Computed values

## LaAu2ZnAl (I-4m2), (100) surface, 4.2 Å film
r2SCAN+SOC results
remark: doubtful: it includes the strain energy of another functional's geometry
specific surface energy: 1.26 J m-2

## CrV (Cmmm)
mBEEF results
theoretical bandgap: 0.00 eV

## PtGeTe (Pca21), neutral tellurium-on-germanium antisite (Te_Ge), vs. pure elements, 24 atoms/cell
rVV10 results
remark: doubtful: it includes the strain energy of another functional's geometry
formation enthalpy: 1.54 eV

## Al2GeTe (I-42d)
hybrid DFT (HSE06) results
volume: 26.8 Å^3/atom

## La4RhGa3 (Pmm2), neutral Rh vacancy, 32-atom cell
r2SCAN+SOC results
density of states within about 0.4 eV of the Fermi energy: 0.913 states/eV per atom

## TaCuRb2S4(1 0 0) (Fddd), 6.9 Å thick film
MACE-MPA-0 (machine-learned potential) results
specific surface energy: 0.83 J m-2

## Hf2Cr3Ir (P63/mmc), neutral Ir vacancy, 36-atom cell
DFT (r2SCAN) results
density of states within about 0.4 eV of the Fermi energy: 0.929 states/eV per atom

## HfIn2SiO7 (Cm)
DFT (r2SCAN) results
mean bond length at the Hf site for 5-fold coordination: 2.008 Å
mean bond length at the Si site for 5-fold coordination: 1.890 Å